The reaction MeOH → OMe* + H* (dissociative adsorption) on bare monoclinic WO3(001) (1.08 nm² cell) was studied in rev-vdW-DF2//r²SCAN+rVV10 (remark: not checked against measurements), where its reactant adsorption energy (negative if bound) equals -1.18 eV, its energy of the product relative to the separated reactants equals -0.06 eV and its energy change from the separated reactants to the product, at the best site located equals -0.30 eV.